Task: estimate the HISS result for SrAu3Sn2 (C2/m).
Answer: density of states within about 0.4 eV of the Fermi level 0.253 states/eV per atom

Task: estimate the DFT (PBEsol) result for a neutral Ge vacancy in Ca2Zn2SiGe (P-6m2) (24-atom cell).
Answer: density of states within about 0.4 eV of the Fermi level 0.357 states/eV per atom

Q: What does HISS give for a substitutional silicon impurity at the aluminum site (Si_Al) (next to 3 C) in Al₈C₃N₄ (R-3m) (12.5% Si doping)?
A: The density of states within about 0.4 eV of the Fermi level is 0.108 states/eV per atom.

Q: What does vdW-DF3-opt2 give for a substitutional carbon impurity at the nitrogen site (C_N) in Ga₂V₃N (P4₁32) (25% C doping)?
A: The density of states within about 0.4 eV of the Fermi level is 0.622 states/eV per atom.

Task: estimate the rev-vdW-DF2 result for Ta3S2 (I4/mmm) (remark: doubtful).
Answer: density of states within about 0.4 eV of the Fermi level 0.562 states/eV per atom

Q: What does TM give for Ca substituting for Sc in Sc2C (P-3m1) (1 in 18)?
A: The density of states within about 0.4 eV of the Fermi level is 0.760 states/eV per atom.

Q: What does r²SCAN+SOC give for Al₃CuNb₂ (P6₃/mmc)?
A: The density of states within about 0.4 eV of the Fermi level is 0.312 states/eV per atom.

Q: What does HSE06 hybrid DFT give for a neutral Zn-on-Co antisite in Co2ZnSn4 (R-3m) (28-atom cell)?
A: The density of states within about 0.4 eV of the Fermi level is 0.322 states/eV per atom.

Q: What does r2SCAN meta-GGA give for calcite-type TiBO₃ (remark: doubtful: the run may have ended in a false, metastable or unconverged electronic or spin state)?
A: The density of states within about 0.4 eV of the Fermi level is 0.465 states/eV per atom and the spin polarisation near the Fermi level is 100 %.

Task: estimate the HSE12s result for Pd substituting for Ag in Zr3Ag (Pm-3n) (12.5% Pd).
Answer: density of states within about 0.4 eV of the Fermi level 0.899 states/eV per atom

Task: estimate the r2SCAN meta-GGA result for Si substituting for C (site 2 of 2) in Hf5Ga2C3 (C2/m) (1 in 9).
Answer: density of states within about 0.4 eV of the Fermi level 0.270 states/eV per atom

Task: estimate the HSE06 hybrid DFT result for In₂Sr₄N (I4₁/amd).
Answer: density of states within about 0.4 eV of the Fermi level 0.345 states/eV per atom

Task: estimate the DFT (PBEsol) result for a substitutional tantalum impurity at the molybdenum site (Ta_Mo) (next to 12 Al) in Al₁₀Cu₂Mo₃W (Cmmm) (1 in every 6 substituted).
Answer: density of states within about 0.4 eV of the Fermi level 0.224 states/eV per atom

Task: estimate the DFT (PBEsol) result for SnSi7 (P21/m).
Answer: density of states within about 0.4 eV of the Fermi level 0.148 states/eV per atom

Task: estimate the HISS result for a substitutional nickel impurity at the silicon site (Ni_Si) (next to 2 Si and 6 Zr) in ZrSi₂ (C2/c) (1 in every 20 substituted).
Answer: density of states within about 0.4 eV of the Fermi level 0.198 states/eV per atom

Q: What does optB88-vdW give for BiAu₅Mg (P4/mmm)?
A: The density of states within about 0.4 eV of the Fermi level is 0.363 states/eV per atom.

Task: estimate the HSE06 hybrid DFT result for Ni substituting for Pt (5-fold site) in SrPt3Ga4 (P4/mmm) (16.7% Ni).
Answer: density of states within about 0.4 eV of the Fermi level 0.370 states/eV per atom

Q: What does r2SCAN meta-GGA give for WTa₆Zr (Pm-3)?
A: The density of states within about 0.4 eV of the Fermi level is 0.975 states/eV per atom.

Task: estimate the DFT-LDA result for Mo₃TaSe₇Te (P3m1).
Answer: density of states within about 0.4 eV of the Fermi level 0.237 states/eV per atom

Task: estimate the HISS result for neutral aluminum on the zinc site (Al_Zn) (next to 3 Al and 9 Zn) in Al₃Zn₄ (P6₃/m) (28-atom simulation cell).
Answer: density of states within about 0.4 eV of the Fermi level 0.310 states/eV per atom

Task: estimate the DFT (PBEsol) result for a neutral Ni vacancy in Co3Ni (P63/mmc) (24-atom cell).
Answer: density of states within about 0.4 eV of the Fermi level 0.886 states/eV per atom, spin polarisation near the Fermi level -55.30 %, net spin moment of the cell 33.11 μB and largest spin moment on one atom 1.744 μB

Q: What does HSEsol give for a neutral Al vacancy in Co2AlGe (P4/mmm) (32-atom cell)?
A: The density of states within about 0.4 eV of the Fermi level is 0.274 states/eV per atom.

Q: What does LAK give for a substitutional gallium impurity at the tin site (Ga_Sn) (site 2 of 4) in Sn₄Si₃Ge₅ (Cm) (6.25% Ga doping)?
A: The density of states within about 0.4 eV of the Fermi level is 0.089 states/eV per atom.

Task: estimate the DFT (PBEsol) result for Hf2Mn3Ga (P63/mmc).
Answer: density of states within about 0.4 eV of the Fermi level 1.008 states/eV per atom